According to r2SCAN meta-GGA, Ba5Sr4Ca4 (P-1) has a density of states within about 0.4 eV of the Fermi level of 1.337 states/eV per atom.
At the r2SCAN meta-GGA level, the (0001) surface of Pd₂Se₃ (R3̄c) (5.5 Å thick layer) shows a density of states within about 0.4 eV of the Fermi level of 0.904 states/eV per atom.
At the MVS level, Zr3MoRu2Si3 (Cm) shows a density of states within about 0.4 eV of the Fermi level of 0.357 states/eV per atom.
According to r2SCAN meta-GGA, Ta replacing Nb (Ta_Nb) in TiNbV₄ (F4̄3m) (1/4 substitution) has a density of states within about 0.4 eV of the Fermi level of 1.679 states/eV per atom.
According to r2SCAN meta-GGA, Ni substituting for Cu in BaCuSn (P-6m2) (1 in 8) has a density of states within about 0.4 eV of the Fermi level of 0.734 states/eV per atom.
According to HSE06 hybrid DFT, a neutral Zn self-interstitial (Znᵢ) in Zr₄ZnO₂ (P2₁/m) (supercell of 28 atoms) has a density of states within about 0.4 eV of the Fermi level of 0.388 states/eV per atom.
According to rev-vdW-DF2, SrCa₂Cu₂ (P4/mbm) has a density of states within about 0.4 eV of the Fermi level of 0.698 states/eV per atom.
According to N12, a neutral Pt vacancy (next to 4 Ag and 8 Pt) in Pt6AgSn (P4/mmm) (32-atom cell) has a density of states within about 0.4 eV of the Fermi level of 0.847 states/eV per atom.
According to r2SCAN meta-GGA, a neutral vacant Al site (VAl) (next to 10 Al and 2 Cu) in CuAl₇ (P1) (supercell of 32 atoms) has a density of states within about 0.4 eV of the Fermi level of 0.334 states/eV per atom.
At the HISS level, a neutral Pd-on-Ni antisite defect (PdNi) in PdNi₂Si₂ (P4/mbm) (supercell of 30 atoms) shows a density of states within about 0.4 eV of the Fermi level of 0.105 states/eV per atom.
According to HSE06 hybrid DFT, Ti₅Ga₂Sn (Fmmm) has a density of states within about 0.4 eV of the Fermi level of 0.842 states/eV per atom.
According to r2SCAN meta-GGA, Ga replacing In (GaIn) (next to 4 N) in In₃AlN₃P (P3m1) (1/12 substitution) has a density of states within about 0.4 eV of the Fermi level of 0.077 states/eV per atom.
According to r2SCAN meta-GGA, a neutral Sc-on-Sn antisite defect (ScSn) in MgSc₂Sn₂ (P4/mbm) (supercell of 30 atoms) has a density of states within about 0.4 eV of the Fermi level of 0.604 states/eV per atom.
According to DFT (PBEsol), BaV2CoO8 (P-3) has a density of states within about 0.4 eV of the Fermi level of 0.358 states/eV per atom, a spin polarisation near the Fermi level of -76.44 % and a largest spin moment on one atom of 0.695 μB.
At the revTPSS level, V (Im-3m) shows a density of states within about 0.4 eV of the Fermi level of 1.633 states/eV per atom.
At the r2SCAN+D3(BJ)-ATM level, a neutral Mo-on-Ti antisite defect (MoTi) in Ti₂Mo₆CN₃ (C2) (supercell of 36 atoms) shows a density of states within about 0.4 eV of the Fermi level of 0.438 states/eV per atom.
According to r2SCAN meta-GGA, a neutral Ti interstitial in LaTi2Ir2 (I4/mmm) (25-atom cell) has a density of states within about 0.4 eV of the Fermi level of 0.781 states/eV per atom.
According to r2SCAN+SOC, NbPtSi (Pnma) has a density of states within about 0.4 eV of the Fermi level of 0.525 states/eV per atom.
According to HSEsol, Hf₂Zr₂C₃O (R3̄m) has a density of states within about 0.4 eV of the Fermi level of 0.247 states/eV per atom.
Measurements on MnAl (τ, P4/mmm) find an ordered moment of 1.94 μB (for Mn). At the r2SCAN meta-GGA level, MnAl (Pm-3m) shows a density of states within about 0.4 eV of the Fermi level of 0.599 states/eV per atom, a spin polarisation near the Fermi level of -15.58 % and a largest spin moment on one atom of 2.910 μB.
According to rMS-RPBEl, a neutral vacant Ga site (VGa) (8-fold site) in CaRhGa₃ (I4mm) (supercell of 25 atoms) has a density of states within about 0.4 eV of the Fermi level of 0.506 states/eV per atom.
At the HISS level, W replacing Mo (WMo) (next to 2 Mo, 6 Si and 4 Ta) in TiMo₂TaSi₄ (Pmm2) (1/8 substitution) shows a density of states within about 0.4 eV of the Fermi level of 0.331 states/eV per atom.
At the WC level, Sc₆Ru₅Ag (Immm) shows a density of states within about 0.4 eV of the Fermi level of 0.644 states/eV per atom.
According to DFT (PBEsol), Pb replacing Ge (PbGe) in TiRh₄Zn₂Ge (P4/mmm) (1/4 substitution) has a density of states within about 0.4 eV of the Fermi level of 0.362 states/eV per atom.
At the HSE06 hybrid DFT level, Li replacing Au (LiAu) in TiRhPtAu (I4̄m2) (1/8 substitution) shows a density of states within about 0.4 eV of the Fermi level of 0.360 states/eV per atom.
At the HSE06 hybrid DFT level, Pb replacing In (PbIn) (10-fold site) in NiIn₅ (I4/mcm) (1/20 substitution) (remark: doubtful) shows a density of states within about 0.4 eV of the Fermi level of 0.273 states/eV per atom.
According to r2SCAN meta-GGA, a neutral Pd-on-S antisite defect (PdS) (site 2 of 3) in PdNb₂S₆ (C2/m) (supercell of 27 atoms) has a density of states within about 0.4 eV of the Fermi level of 0.148 states/eV per atom.
According to DFT-LDA, a neutral Mg-on-Zr antisite in Mg2Zr3Pd3 (P63/mcm) (32-atom cell) has a density of states within about 0.4 eV of the Fermi level of 0.781 states/eV per atom.
At the optB88-vdW level, a neutral Nb self-interstitial (Nbᵢ) in TaNb₂MoS₈ (Pmm2) (supercell of 24 atoms) shows a density of states within about 0.4 eV of the Fermi level of 0.236 states/eV per atom.
According to DFT (PBEsol), Hf replacing Rh (HfRh) in Ti₂Rh (I4/mmm) (1/9 substitution) has a density of states within about 0.4 eV of the Fermi level of 0.910 states/eV per atom.
At the DFT (PBEsol) level, Co replacing Fe (CoFe) in Ba₃NbFe₂O₉ (P3̄m1) (1/4 substitution) shows a density of states within about 0.4 eV of the Fermi level of 0.230 states/eV per atom, a spin polarisation near the Fermi level of -71.20 %, a net spin moment of the cell of 13 μB and a largest spin moment on one atom of 3.341 μB.
At the optB88-vdW level, Zn replacing Al (ZnAl) (next to 6 Ni) in Pt₂Ni₂Cu₂Al₉ (P3̄m1) (1/27 substitution) shows a density of states within about 0.4 eV of the Fermi level of 0.222 states/eV per atom.